Computed values

formula & symmetry & functional & result \\
\hline
La2Rh4Ge3Bi & P-4m2 & DFT (r2SCAN) & shortest Rh–Ge distance 2.43 angstrom; shortest Rh–Bi distance 2.67 angstrom; shortest La–Rh distance 3.27 angstrom \\
V4SnC2As & P-6m2 & DFT (r2SCAN) & shortest V–C distance 2.04 angstrom; shortest V–As distance 2.52 angstrom; shortest V–Sn distance 2.88 angstrom \\
Sr2Pd3AgGa4 & P-4m2, tetragonal & DFT (r2SCAN) & shortest Pd–Ga distance 2.52 angstrom; shortest Ag–Ga distance 2.58 angstrom; shortest Sr–Pd distance 3.38 angstrom \\
LiInAlBr5 & C2/c, monoclinic & r²SCAN+rVV10 & shortest Al–Br distance 2.31 angstrom; shortest Li–Br distance 2.45 angstrom; shortest In–Br distance 2.95 angstrom \\
Sr4ZnFe3O12 & Im-3m & r²SCAN+U & shortest Fe–O distance 1.83 angstrom; shortest Zn–O distance 2.03 angstrom; shortest Sr–O distance 2.73 angstrom \\
Li8Mn2Pa2O11 & P1 & r²SCAN+U & shortest Li–O distance 1.82 angstrom; shortest Mn–O distance 2.07 angstrom; shortest Pa–O distance 2.12 angstrom \\
C10H8N2S2 & C2221, orthorhombic & r²SCAN+rVV10 & shortest C–H distance 1.08 angstrom; shortest C–N distance 1.34 angstrom; closest C–C contact distance 1.39 angstrom; shortest C–S distance 1.77 angstrom \\
Dy(IO3)3 & P21/c, monoclinic & DFT (r2SCAN) & shortest I–O distance 1.80 angstrom; shortest Dy–O distance 2.30 angstrom \\
BaCu2(PO4)2 & P-1, triclinic & DFT (r2SCAN) & shortest P–O distance 1.51 angstrom; shortest Cu–O distance 1.92 angstrom; shortest Ba–O distance 2.78 angstrom \\
RbCo5S8 & C2/m, monoclinic & DFT (r2SCAN) & shortest Co–S distance 2.19 angstrom; shortest Rb–S distance 3.25 angstrom \\
Ni6RhPt & P4/mmm, tetragonal & DFT (r2SCAN) & closest Ni–Ni contact distance 2.53 angstrom; shortest Ni–Rh distance 2.53 angstrom; shortest Ni–Pt distance 2.55 angstrom \\
Ti2InC & R-3m & DFT (r2SCAN) & shortest Ti–C distance 2.12 angstrom; shortest Ti–In distance 3.03 angstrom \\
C11H15BO3 & P-1, triclinic & r²SCAN+rVV10 & shortest H–O distance 0.98 angstrom; shortest C–H distance 1.09 angstrom; shortest B–O distance 1.36 angstrom; closest C–C contact distance 1.39 angstrom; shortest C–O distance 1.42 angstrom \\
C17H12N2 & P-1 & r²SCAN+rVV10 & shortest C–H distance 1.08 angstrom; shortest C–N distance 1.16 angstrom; closest C–C contact distance 1.37 angstrom \\
ZnRuTaO6 & P42nm, tetragonal & DFT (r2SCAN) & shortest Ru–O distance 1.94 angstrom; shortest Ta–O distance 1.96 angstrom; shortest Zn–O distance 2.06 angstrom \\
La3Y2Sc & Cmmm, orthorhombic & DFT (r2SCAN) & shortest La–Sc distance 3.35 angstrom; shortest La–Y distance 3.55 angstrom \\
Cs3Pu3SnS8 & R-3m, rhombohedral & r²SCAN+rVV10 & shortest Sn–S distance 2.66 angstrom; shortest Pu–S distance 2.78 angstrom; shortest Cs–S distance 3.48 angstrom \\
Cs2Cd2SeS2 & C2/m, monoclinic & r²SCAN+rVV10 & shortest Cd–S distance 2.58 angstrom; shortest Cd–Se distance 2.58 angstrom; shortest Cs–Se distance 3.48 angstrom \\
LaCu8Al4 & I4/mmm & DFT (r2SCAN) & shortest Cu–Al distance 2.51 angstrom; closest Cu–Cu contact distance 2.51 angstrom; shortest La–Cu distance 3.06 angstrom \\
VCuSb & I4/mmm, tetragonal & DFT (r2SCAN) & shortest V–Cu distance 2.68 angstrom; shortest Cu–Sb distance 2.69 angstrom \\
TlCuPaS3 & Cmcm, orthorhombic & DFT (r2SCAN) & shortest Cu–S distance 2.31 angstrom; shortest Pa–S distance 2.74 angstrom; shortest Tl–S distance 3.28 angstrom \\
ScMn2B2 & I4/mmm, tetragonal & DFT (r2SCAN) & closest B–B contact distance 1.79 angstrom; shortest Mn–B distance 2.23 angstrom; shortest Sc–B distance 2.60 angstrom \\
Ac5Mo2O12 & C2/m, monoclinic & r²SCAN+U & shortest Mo–O distance 1.95 angstrom; shortest Ac–O distance 2.52 angstrom \\
RbLaHgTe3 & Cmcm & r²SCAN+rVV10 & shortest Hg–Te distance 2.80 angstrom; shortest La–Te distance 3.24 angstrom; shortest Rb–Te distance 3.66 angstrom \\
Ca4PCl5 & C2/m, monoclinic & r²SCAN+rVV10 & shortest Ca–Cl distance 2.72 angstrom; shortest Ca–P distance 2.80 angstrom \\
Sc3NiAl3Si2 & P-62m, hexagonal & DFT (r2SCAN) & shortest Ni–Al distance 2.52 angstrom; shortest Al–Si distance 2.56 angstrom; shortest Sc–Ni distance 2.69 angstrom \\
Ca3In2Si4 & C2/m, monoclinic & DFT (r2SCAN) & closest Si–Si contact distance 2.47 angstrom; shortest In–Si distance 2.62 angstrom; shortest Ca–Si distance 2.91 angstrom \\
Mo3Zn3N & Fd-3m, cubic & DFT (r2SCAN) & shortest Mo–N distance 2.13 angstrom; closest Zn–Zn contact distance 2.44 angstrom \\
Ag3Pb4F12 & Im-3, cubic & DFT (r2SCAN) & shortest Ag–F distance 2.26 angstrom; shortest Pb–F distance 2.44 angstrom \\
SrBiFeTiO6 & R3, rhombohedral & r²SCAN+U & shortest Ti–O distance 1.87 angstrom; shortest Fe–O distance 1.98 angstrom; shortest Bi–O distance 2.25 angstrom; shortest Sr–O distance 2.55 angstrom \\
RbCmP4O12 & C2/c, monoclinic & DFT (r2SCAN) & shortest P–O distance 1.48 angstrom; Cm–O nearest-neighbor distance 2.43 angstrom; shortest Rb–O distance 2.88 angstrom \\
Li2CuAl2 & R-3m & DFT (r2SCAN) & closest Li–Li contact distance 2.52 angstrom; shortest Cu–Al distance 2.54 angstrom \\